{"formula": "non-crystalline In–Ga–Zn oxide with [In]:[Ga]:[Zn] = 5:1:6", "case": "In atom (neighbours O at 2.01, 2.04, 2.22 and 2.51 Å; H at 1.89 Å; nearest metal In at 3.22 Å; 1.89 Å from the defect) at an O vacancy holding one H (charge +1; as H on metal; the missing O was bonded to 2 In and 2 Zn; nearest metals Zn at 2.0 Å, In at 2.2 Å, Zn at 2.2 Å, In at 2.3 Å and Ga at 3.7 Å)", "xc": "HSE06 on r2SCAN geometries", "remark": "such values missed their lab check, which had only other elements; a learned potential made the glass", "quadrupole coupling C_Q of ¹¹⁵In [MHz]": -454, "field-gradient asymmetry η": 0.21}
{"formula": "non-crystalline In–Ga–Zn oxide with [In]:[Ga]:[Zn] = 5:1:3", "case": "In atom (bonded to 6 O; 3.02 Å from the defect) at interstitial H (charge -1; as a hydroxyl; nearest metals Zn at 2.3 Å, Zn at 2.6 Å, Zn at 2.6 Å, In at 2.7 Å and Ga at 3.0 Å)", "xc": "HSE06 on r2SCAN geometries", "remark": "such values missed their lab check, which had only other elements; a learned potential made the glass; it may ionize in a larger cell; metals trap two of the electrons, and in HSE06 such forms are almost never as stable as charge +1", "quadrupole coupling C_Q of ¹¹⁵In [MHz]": -86}
{"formula": "non-crystalline In–Ga–Zn oxide with [In]:[Ga]:[Zn] = 2:1:1", "case": "In atom (bonded to 6 O; 3.04 Å from the defect) at interstitial H (charge -1; as a hydroxyl; nearest metals Ga at 2.4 Å, In at 2.5 Å, In at 2.6 Å, Zn at 2.7 Å and In at 3.0 Å)", "xc": "DFT (r2SCAN)", "remark": "such values missed their lab check, which had only other elements; a learned potential made the glass; it may ionize in a larger cell; metals trap two of the electrons, and in HSE06 such forms are almost never as stable as charge +1", "quadrupole coupling C_Q of ¹¹⁵In [MHz]": 192, "field-gradient asymmetry η": 0.64}
{"formula": "In2O3 with an amorphous structure", "case": "In atom (bonded to 5 O; 3.99 Å from the defect) at an O vacancy holding one H (charge +1; as H on metal; the missing O was bonded to 3 In; nearest metals In at 1.9 Å, In at 2.0 Å, In at 2.9 Å, In at 3.6 Å and In at 3.7 Å)", "xc": "LAK on r2SCAN geometries", "remark": "such values missed their lab check, which had only other elements; a learned potential made the glass", "quadrupole coupling C_Q of ¹¹⁵In [MHz]": 230}
{"formula": "amorphous In-Ga-Zn oxide (In:Ga:Zn = 3:1:2)", "case": "In atom (bonded to 6 O at 2.12 to 2.26 Å), defect-free, quenched sample 2", "xc": "HSE06 on r2SCAN geometries", "remark": "such values missed their lab check, which had only other elements; a learned potential made the glass", "quadrupole coupling C_Q of ¹¹⁵In [MHz]": 122}
{"formula": "a-InGaZnO4 (low density, 5.24 g/cc)", "case": "In atom (bonded to 5 O; 3.96 Å from the defect) at interstitial H (charge +1; as a hydroxyl; nearest metals Zn at 2.4 Å, Zn at 2.4 Å, In at 2.7 Å, In at 2.7 Å and In at 2.7 Å)", "xc": "HSE06 on r2SCAN geometries", "remark": "such values missed their lab check, which had only other elements; a learned potential made the glass", "quadrupole coupling C_Q of ¹¹⁵In [MHz]": 285}
{"formula": "a-In-Ga-O (cation ratio In:Ga = 3:1)", "case": "In atom (bonded to 6 O; 3.46 Å from the defect) at interstitial H (charge -1; as a hydroxyl; nearest metals Ga at 2.4 Å, Ga at 2.5 Å, In at 2.7 Å, Ga at 2.8 Å and In at 3.0 Å)", "xc": "DFT (r2SCAN)", "remark": "such values missed their lab check, which had only other elements; a learned potential made the glass; it may ionize in a larger cell; metals trap two of the electrons, and in HSE06 such forms are almost never as stable as charge +1; includes a lasting rearrangement of the glass", "quadrupole coupling C_Q of ¹¹⁵In [MHz]": 118, "field-gradient asymmetry η": 0.54}
{"formula": "non-crystalline In–Ga–Zn oxide with [In]:[Ga]:[Zn] = 1:1:4", "case": "In atom (bonded to 4 O; to 5 O without the defect; 2.41 Å from the defect) at an O vacancy (charge 0; the missing O was bonded to 1 In, 1 Ga and 2 Zn; nearest metals Ga at 1.6 Å, Zn at 1.7 Å, In at 2.4 Å, Zn at 2.6 Å and Zn at 3.3 Å)", "xc": "LAK on r2SCAN geometries", "remark": "such values missed their lab check, which had only other elements; a learned potential made the glass", "quadrupole coupling C_Q of ¹¹⁵In [MHz]": -200}
{"formula": "non-crystalline In–Ga–Zn oxide with [In]:[Ga]:[Zn] = 1:2:1", "case": "In atom (bonded to 5 O and 1 H; to 5 O without the defect; 1.84 Å from the defect) at an O vacancy holding one H (charge +1; as H on metal; the missing O was bonded to 1 In and 2 Ga; nearest metals Ga at 1.8 Å, In at 1.9 Å, Ga at 2.2 Å, Ga at 3.6 Å and Ga at 3.7 Å)", "xc": "DFT (r2SCAN)", "remark": "such values missed their lab check, which had only other elements; a learned potential made the glass; includes a lasting rearrangement of the glass", "quadrupole coupling C_Q of ¹¹⁵In [MHz]": -208, "field-gradient asymmetry η": 0.24}
{"formula": "non-crystalline In–Ga–Zn oxide with [In]:[Ga]:[Zn] = 10:1:1", "case": "In atom (bonded to 5 O and 1 H; to 6 O without the defect; 2.04 Å from the defect) at an O vacancy holding two H (charge +2; as one H on metal and a hydroxyl; the missing O was bonded to 3 In; nearest metals In at 1.8 Å, In at 2.3 Å, In at 2.3 Å, In at 3.2 Å and In at 3.6 Å)", "xc": "DFT (r2SCAN)", "remark": "such values missed their lab check, which had only other elements; a learned potential made the glass", "quadrupole coupling C_Q of ¹¹⁵In [MHz]": -162, "field-gradient asymmetry η": 0.23}
{"formula": "non-crystalline In–Ga–Zn oxide with [In]:[Ga]:[Zn] = 1:3:2", "case": "In atom (bonded to 5 O at 2.03 to 2.25 Å), sample 5, generated by quenching, no defect introduced", "xc": "HSE06 on r2SCAN geometries", "remark": "such values missed their lab check, which had only other elements; a learned potential made the glass", "quadrupole coupling C_Q of ¹¹⁵In [MHz]": -194}
{"formula": "amorphous In-Ga-Zn oxide (In:Ga:Zn = 3:1:1)", "case": "In atom (bonded to 6 O at 2.10 to 2.44 Å), defect-free, quenched sample 3", "xc": "LAK on r2SCAN geometries", "remark": "such values missed their lab check, which had only other elements; a learned potential made the glass", "quadrupole coupling C_Q of ¹¹⁵In [MHz]": -271}
{"formula": "a-In-Zn-O (cation ratio In:Zn = 1:3)", "case": "In atom (bonded to 5 O; 2.68 Å from the defect) at interstitial H (charge +1; as a hydroxyl; nearest metals Zn at 2.2 Å, Zn at 2.3 Å, In at 2.7 Å, In at 2.8 Å and Zn at 2.9 Å)", "xc": "LAK on r2SCAN geometries", "remark": "such values missed their lab check, which had only other elements; a learned potential made the glass", "quadrupole coupling C_Q of ¹¹⁵In [MHz]": 306}
{"formula": "non-crystalline In–Ga–Zn oxide with [In]:[Ga]:[Zn] = 4:1:1", "case": "In atom (bonded to 6 O; 3.23 Å from the defect) at an O vacancy holding one H (charge -1; as H on metal; the missing O was bonded to 4 In; nearest metals Ga at 1.7 Å, In at 1.7 Å, In at 1.8 Å, In at 3.2 Å and Zn at 3.6 Å)", "xc": "HSE06 on r2SCAN geometries", "remark": "such values missed their lab check, which had only other elements; a learned potential made the glass; it may ionize in a larger cell; metals trap two of the electrons, and in HSE06 such forms are almost never as stable as charge +1", "quadrupole coupling C_Q of ¹¹⁵In [MHz]": -194}
{"formula": "a-In-Ga-O (cation ratio In:Ga = 1:1)", "case": "In atom (bonded to 5 O at 2.07 to 2.27 Å), sample 3, generated by quenching, no defect introduced", "xc": "LAK on r2SCAN geometries", "remark": "such values missed their lab check, which had only other elements; a learned potential made the glass", "quadrupole coupling C_Q of ¹¹⁵In [MHz]": -150}
{"formula": "amorphous In-Ga-Zn oxide (In:Ga:Zn = 1:3:6)", "case": "In atom (bonded to 5 O; to 6 O without the defect; 2.43 Å from the defect) at an O vacancy (charge +2; the missing O was bonded to 1 In and 3 Zn; nearest metals Zn at 2.2 Å, In at 2.4 Å, Zn at 2.8 Å, Ga at 3.0 Å and Zn at 3.0 Å)", "xc": "DFT (r2SCAN)", "remark": "such values missed their lab check, which had only other elements; a learned potential made the glass", "quadrupole coupling C_Q of ¹¹⁵In [MHz]": 147, "field-gradient asymmetry η": 0.26}
{"formula": "a-In-Zn-O (cation ratio In:Zn = 1:5)", "case": "In atom (bonded to 5 O; 3.38 Å from the defect) at interstitial H (charge -1; as H on metal; nearest metals Zn at 1.6 Å, Zn at 1.7 Å, Zn at 2.4 Å, Zn at 2.6 Å and Zn at 3.1 Å)", "xc": "DFT (r2SCAN)", "remark": "such values missed their lab check, which had only other elements; a learned potential made the glass; usually not the lowest form at this charge", "quadrupole coupling C_Q of ¹¹⁵In [MHz]": -298, "field-gradient asymmetry η": 0.74}
{"formula": "a-In-Zn-O (cation ratio In:Zn = 5:1)", "case": "In atom (bonded to 5 O and 1 H; to 5 O without the defect; 2.33 Å from the defect) at interstitial H (charge -1; as H on metal; nearest metals In at 1.9 Å, In at 2.3 Å, Zn at 2.6 Å, Zn at 2.9 Å and In at 3.2 Å)", "xc": "DFT (r2SCAN)", "remark": "such values missed their lab check, which had only other elements; a learned potential made the glass; usually not the lowest form at this charge", "quadrupole coupling C_Q of ¹¹⁵In [MHz]": -233, "field-gradient asymmetry η": 0.85}
{"formula": "amorphous In-Zn oxide (In:Zn = 2:1)", "case": "In atom (bonded to 5 O at 2.10 to 2.28 Å), defect-free, quenched sample 1", "xc": "r2SCAN with semicore states", "remark": "such values missed their lab check, which had only other elements; a learned potential made the glass", "quadrupole coupling C_Q of ¹¹⁵In [MHz]": 325}
{"formula": "non-crystalline In–Ga–Zn oxide with [In]:[Ga]:[Zn] = 2:1:3", "case": "In atom (bonded to 5 O; to 6 O without the defect; 2.22 Å from the defect) at an O vacancy (charge 0; the missing O was bonded to 2 In, 1 Ga and 1 Zn; nearest metals In at 1.9 Å, In at 2.2 Å, Ga at 2.4 Å, Zn at 3.0 Å and Zn at 3.4 Å)", "xc": "DFT (r2SCAN)", "remark": "such values missed their lab check, which had only other elements; a learned potential made the glass; includes a lasting rearrangement of the glass", "quadrupole coupling C_Q of ¹¹⁵In [MHz]": 234, "field-gradient asymmetry η": 0.85}
{"formula": "amorphous In-Ga-Zn oxide (In:Ga:Zn = 4:2:3)", "case": "In atom (bonded to 6 O; 3.53 Å from the defect) at interstitial H (charge -1; as a hydroxyl; nearest metals Ga at 2.4 Å, Zn at 2.5 Å, Ga at 2.8 Å, Ga at 2.9 Å and In at 3.0 Å)", "xc": "HSE06 on r2SCAN geometries", "remark": "such values missed their lab check, which had only other elements; a learned potential made the glass; it may ionize in a larger cell; metals trap two of the electrons, and in HSE06 such forms are almost never as stable as charge +1; includes a lasting rearrangement of the glass", "quadrupole coupling C_Q of ¹¹⁵In [MHz]": -336}
{"formula": "non-crystalline In–Ga–Zn oxide with [In]:[Ga]:[Zn] = 1:4:1", "case": "In atom (bonded to 6 O; 2.70 Å from the defect) at interstitial H (charge -1; as a hydroxyl; nearest metals Ga at 2.6 Å, In at 2.7 Å, In at 2.8 Å, In at 2.9 Å and Zn at 2.9 Å)", "xc": "LAK on r2SCAN geometries", "remark": "such values missed their lab check, which had only other elements; a learned potential made the glass; metals trap two of the electrons, and in HSE06 such forms are almost never as stable as charge +1; includes a lasting rearrangement of the glass", "quadrupole coupling C_Q of ¹¹⁵In [MHz]": -173}
{"formula": "amorphous In-Ga-Zn oxide (In:Ga:Zn = 2:2:1)", "case": "In atom (bonded to 6 O; 3.89 Å from the defect) at interstitial H (charge -1; as a hydroxyl; nearest metals Zn at 2.5 Å, Ga at 2.5 Å, In at 2.7 Å, Ga at 2.8 Å and Ga at 2.8 Å)", "xc": "DFT (r2SCAN)", "remark": "such values missed their lab check, which had only other elements; a learned potential made the glass; metals trap two of the electrons, and in HSE06 such forms are almost never as stable as charge +1", "quadrupole coupling C_Q of ¹¹⁵In [MHz]": 151, "field-gradient asymmetry η": 0.69}
{"formula": "amorphous In-Ga-Zn oxide (In:Ga:Zn = 2:3:1)", "case": "In atom (bonded to 6 O at 2.10 to 2.49 Å), defect-free, quenched sample 1", "xc": "LAK on r2SCAN geometries", "remark": "such values missed their lab check, which had only other elements; a learned potential made the glass", "quadrupole coupling C_Q of ¹¹⁵In [MHz]": -181}